First-principles data

HSE06 run on anti-PbCl2-type Rb₂S finished: calculated energy band gap = 3.1 eV
PBE run on Al₂BeSi₂ (I4̄2d) finished: formation enthalpy = 0.2 eV per atom